First-principles data

Tungsten impurity atoms dissolved in HfB2 (hafnium boride) (P6/mmm) (rich limits set by the pure elements or spontaneous vacancies, ignoring other compounds) was studied in RPBE on r2SCAN geometries (remark: the same calculation in r2SCAN missed its lab check; may not be converged with the cell's size; this route is in doubt), where its equilibrium activation energy for diffusion by the Hf vacancy mechanism, relative to its most stable site (Hf-rich limit) equals 10.47 eV and its Q (V_Hf mechanism, equilibrium, B-rich, from the most stable site) equals 7.53 eV.